Computed values

step in which adsorbed CH3C(O)CHC(CH2)O and adsorbed O react to give adsorbed CH2C(O)CHC(CH2)O and adsorbed OH on Mo(111)
functional: RPBE//rev-vdW-DF2
remark: not checked against measurements
reaction energy (each species adsorbed separately): 0.05 eV

Ru(CH2CHCHCH2)* + O* → Ru* + CH2CHCHCH2O* on Ru(0001)
functional: rev-vdW-DF2
remark: this method puts whole depositions too far uphill
reaction energy (each species adsorbed separately): 0.82 eV